Calculated properties

PET-MAD-S 1.6 (machine-learned potential) gives NaCl-type calcium telluride (remark: without LO-TO splitting) a top optical phonon of 157 cm⁻¹.
GW (G0W0 from LDA) gives titanium orthosilicate (TiSiO<sub>4</sub>) (space group F-43m) a calculated band gap of 7.11 eV.
rev-vdW-DF2 predicts that Ge<sub>2</sub>SbAuTe<sub>5</sub> (space group P3m1) (+1% biaxial strain in the (0001) plane) has a strain normal to the (0001) plane of -1.179 %.
LDA predicts that CaMg<sub>3</sub>O<sub>8</sub> (space group R-3) has a hole mass (harmonic mean over directions) of 1.570 m_e.
PBE predicts that Fe<sub>3</sub>Co<sub>2</sub>Ni (space group Cmmm) has a density of states within about 0.2 eV of the Fermi level of 0.981 states/eV per atom, a spin polarisation near the Fermi level of -71.95 % and a largest spin moment on one atom of 2.803 μB.
PBEsol predicts that NbW<sub>2</sub>Mo (space group P2/m) (+2% biaxial strain in the (001) plane) has a volume of 16.3 Å³ per atom.
HSE06@PBE gives Ga<sub>4</sub>Al<sub>2</sub>P<sub>3</sub>Sb<sub>3</sub> (space group P-4m2) a calculated smallest direct gap of 0.854 eV.
PW91 predicts that Li2O (space group Fm-3m) (-1.6% biaxial strain in the (111) plane) has a calculated band gap of 5.31 eV. Measurements on unstrained Li2O (Fm-3m) find a band gap of 8.0 eV (single crystal).